- amorphous InGaZnO4 (a-InGaZnO4), O atom (bonded to 2 In and 2 Ga at 2.06 to 2.42 Å), defect-free, quenched sample 1: LAK on r²SCAN geometries (remark: such values missed their lab check; a learned potential made the glass) quadrupole coupling C_Q of ¹⁷O 3.25 MHz